{"formula": "atomic H adsorbed on Si-terminated PtSi(011) (axes b < a < c) precovered with 10.1 Si per nm²", "case": "1.58 nm² cell", "xc": "rev-vdW-DF2", "minimum bond length from adsorbed-species hydrogen to surface silicon [Å]": 1.51}